Calculated properties

Crystal	Symmetry	Functional	Bulk modulus [GPa]
Pd2S3	R-3m	optB88-vdW	77